| Compound | Symmetry | System | Method | Lowest optical phonon frequency at Γ (imaginary shown as negative) [1/cm] |
|---|---|---|---|---|
| C25H20BrNO3 | P1 | at 1.5 GPa | rVV10 | 22.78 |